Calculated properties

* Zn₂HfSiO₆ (space group R3, No. 146): r2SCAN calculated lowest direct band-gap energy E_dir 4.374 eV
* ZrNiP (space group P6̄2m, No. 189): PW91 density of electronic states g(E) within roughly 0.2 eV on either side of the Fermi level 0.744 states/eV per atom